Calculated properties

NH3 adsorbed on Ru(0001) with a precoverage of 9.8 CO nm⁻² (lateral cell area: 1.02 nm²) was studied in rev-vdW-DF2, where its Bader charge on the adsorbate (net) equals 0.23 e, its adsorbate-induced work function change equals -0.28 eV and its highest unscaled harmonic adsorbate frequency ω_max equals 3367 1/cm.
Within rev-vdW-DF2, Rh(acac)3 adsorbed on Rh(211) precovered with 0.6 CH3 per nm² (1.78 nm² cell, acac: acetylacetonate) is found to have a Bader charge on the adsorbate (net) of -0.11 e, an adsorbate-induced work function change of -1.24 eV and a highest unscaled harmonic adsorbate frequency ω_max of 3112 1/cm.